Computed values

With r2SCAN+rVV10, we obtain for the reaction Si-Si + H2O → Si-OH + H-Si of one molecule with one Si-Si bond in amorphous SiOₓ with x = 1.75 (modelled as Si40O70) (at one 2.32 Å bond picked for a low transition state and as typical, with the attacked Si bonded to 3 O and 1 Si, and the leaving Si to 3 O and 1 Si at angles of 103°, 111° and 119° to the bond, with the molecule beside it, before it reacts) (remark: the glass is a bond-switching model) a distance between the attacked and leaving Si atoms of 2.30 Å, a distance between the attacked Si and the O of the molecule of 2.80 Å, a distance d(O–H) between the molecule's O and the H being transferred of 0.97 Å and a Si(leaving)–H(transferred) distance of 2.85 Å.